Within SevenNet-l3i5 (machine-learned potential), the Ga_B defect in NaBC (P-6m2, No. 187) (site fraction 1/12) is found to have a substitutional energy of 2.52 eV.
Within r2SCAN+D3(BJ)-ATM, the Cd_Zn defect in Cu9Zn2Ge (P4/mmm, No. 123) (site fraction 1/8) is found to have a substitutional energy of 0.66 eV.
Within DFT (PBEsol), the Zr_Sc defect in MgScNiCu (F-43m, No. 216) (site fraction 1/8) is found to have a substitutional energy of 0.05 eV.
Within WC, the Ni_Pt defect (site 1 of 2) in Ba6Pt2PdAu (R3, No. 146) (site fraction 1/6) (remark: doubtful: it includes the strain energy of another functional's geometry) is found to have a substitutional energy of 2.63 eV.
Within hybrid DFT (HSE06), the As_Sn defect in Zr5Sn3Si (P63/mcm, No. 193) (site fraction 1/12) (remark: doubtful: it includes the strain energy of another functional's geometry) is found to have a substitutional energy of -0.89 eV.
Within AM05, Au substituting for Ag in Ni4AgIn (F-43m) (1 in 4) (remark: not the ground state; doubtful: it includes the strain energy of another functional's geometry) is found to have a substitutional energy of -0.24 eV.
Within DFT (PBEsol), the Bi_Sc defect (site 2 of 2) in Sc6SiSe3S2 (C2/m, No. 12) (site fraction 1/18) is found to have a substitutional energy of 4.39 eV.
Within SevenNet-0 (machine-learned potential), Sc substituting for Y in ThSi2-type YSi2 (I41/amd) (1 in 10) is found to have a substitutional energy of 0.47 eV.
The P_Se defect in Y4AsSe3 (Pm-3m, No. 221) (site fraction 1/12) was studied in N12 (remark: doubtful: it includes the strain energy of another functional's geometry), where its substitutional energy equals -0.30 eV.
Within rVV10, the Ta_Hf defect (site 3 of 4) in Hf4SSe3Te4 (Pm, No. 6) (site fraction 1/8) is found to have a substitutional energy of 1.94 eV.
Within hybrid DFT (HSE06), the Bi_Si defect (next to 2 Co and 2 Ni) in Co3NiSi8 (P4/mmm, No. 123) (site fraction 1/32) is found to have a substitutional energy of 3.26 eV.
Within rVV10, the La_Y defect (9-fold site) in Y2I3 (C2/m, No. 12) (site fraction 1/12) is found to have a substitutional energy of -0.04 eV.
The Te_S defect in AgHgSBr (Pmma, No. 51) (site fraction 1/8) was studied in hybrid DFT (HSE06) (remark: doubtful: it includes the strain energy of another functional's geometry), where its substitutional energy equals 0.08 eV.
Within DFT (PBEsol), the Li_Sn defect in Ag2SnTiS4 (Pmn21, No. 31) (site fraction 1/4) is found to have a substitutional energy of -1.31 eV.
The Hg_Al defect in NiAl2O4 (I41/amd, No. 141) (site fraction 1/8) was studied in DFT (PBEsol) (remark: doubtful), where its substitutional energy equals 8.12 eV.
V substituting for Ta (site 2 of 2) in Ta2W3S8Se2 (P1) (1 in 4) was studied in PET-MAD-S 1.6 (machine-learned potential) (remark: doubtful: it includes the strain energy of another functional's geometry), where its substitutional energy equals 0.62 eV.